Simulation summary

According to DFT-r2SCAN, hydrogen at the Σ13 (320)[001] symmetric tilt boundary of face-centered cubic Cu (energetically preferred interstitial position, 0.69 nm² of boundary area per solute atom) (remark: this method missed its lab check) has a segregation energy relative to an interstitial site in bulk Cu (negative = favorable segregation) of -0.26 eV. At the DFT-r2SCAN level, C at the coincidence interface of Cu(001) with TiN(001) (one solute atom per 0.83 nm², matched at 13:9 surface cells, rotated by 33.7°, TiN strained by 1.5% and 1.5%) (remark: not checked against measurements; an idealized interface, with no sites tried inside the TiN) shows a segregation energy from interstitial solution in bulk copper to the energetically most favourable site (negative if bound) of -1.45 eV. At the DFT-r2SCAN level, C at the coincidence interface of Cu(111) with C-terminated 3C-SiC(-1-1-1) (Γ = 1/0.72 atoms/nm², 13:9 interface supercell, twisted by 13.9°, SiC lattice strained -1.4% and -1.4%) (remark: not checked against measurements; an idealized interface, with no sites tried inside the SiC) shows a segregation energy from interstitial solution in bulk copper to the energetically most favourable site (negative if bound) of -0.18 eV. At the RPBE level, interfacial N in the Cu(111)/bcc-Ta(110) coincidence-lattice supercell (1 solute per 0.78 nm², 14:10 surface unit cell match, twist angle 10.2°, Ta strain 3.1% and -2.7%) (remark: not checked against measurements; an idealized interface, with no sites tried inside the Ta) shows a segregation energy from interstitial solution in bulk copper to the energetically most favourable site (negative if bound) of -4.37 eV. At the DFT-PBEsol level, C at the Cu(111)/TaN(0001) coincidence interface with Ta-terminated WC-type TaN (Γ = 1/0.66 atoms/nm², 4:3 interface supercell, twisted by 30°, TaN lattice strained -0.6% and -0.6%) (remark: not checked against measurements; an idealized interface, with no sites tried inside the TaN; the two sides sheared, so it depends on the coverage) shows a segregation energy from interstitial solution in bulk copper to the energetically most favourable site (negative if bound) of -1.95 eV. According to r2SCAN+rVV10, O at the coherent interface of Cu(111) with two sheets of h-BN (substituting on the most open Cu site, one solute atom per 0.66 nm², matched at 1:1 surface cells, rotated by 0°, BN strained by 0.7% and 0.7%) (remark: not checked against measurements; an idealized interface, with no sites tried inside the BN) has a segregation energy relative to an interstitial site in bulk Cu (negative = favorable segregation) of -0.83 eV. According to DFT-PBEsol, O solute atom at a CSL interface of Cu(111) and Ru(0001) (1 solute per 0.72 nm², 13:12 surface unit cell match, twist angle 16.1°, Ru strain -2.7% and -2.7%) (remark: not checked against measurements; an idealized interface, with no sites tried inside the Ru) has a segregation energy from interstitial solution in bulk copper to the energetically most favourable site (negative if bound) of -0.91 eV. At the DFT-PBEsol level, C at the Cu(111)/N-terminated wurtzite AlN(000-1) coincidence interface (Γ = 1/0.72 atoms/nm², 13:9 interface supercell, twisted by 13.9°, AlN lattice strained -2.2% and -2.2%) (remark: not checked against measurements; an idealized interface, with no sites tried inside the AlN) shows a segregation energy from interstitial solution in bulk copper to the energetically most favourable site (negative if bound) of -0.57 eV. According to DFT-r2SCAN, O solute atom at a CSL interface of Cu(111) and Ti(0001) (one impurity atom per 0.66 nm² at the lowest-energy interstitial site, commensurate at 4:3 surface unit cells, relative rotation 30°, Ti slab under -0.6% and -0.6% strain) (remark: not checked against measurements; an idealized interface, with no sites tried inside the Ti) has a segregation energy relative to an interstitial site in bulk Cu (negative = favorable segregation) of -4.62 eV. According to DFT-r2SCAN, C at the coincidence interface of Cu(111) with Ta-terminated trigonal Ta2N(0001) (substituting for Cu 0.2 Å from the interface plane, one solute atom per 0.72 nm², matched at 13:9 surface cells, rotated by 13.9°, Ta2N strained by -1.2% and -1.2%) (remark: not checked against measurements; an idealized interface, with no sites tried inside the Ta2N; the solute relaxes over 1 Å off that site) has a segregation energy relative to an interstitial site in bulk Cu (negative = favorable segregation) of -1.41 eV. According to r2SCAN+rVV10, N solute at the Cu(111)∥BLG coincidence-lattice interface (most stable interstitial site, one solute atom per 0.66 nm², matched at 12:13 surface cells, rotated by 16.1°, graphene strained by -1.5% and -1.5%) (remark: not checked against measurements; an idealized interface, with no sites tried inside the graphene) has a segregation energy relative to an interstitial site in bulk Cu (negative = favorable segregation) of -0.54 eV.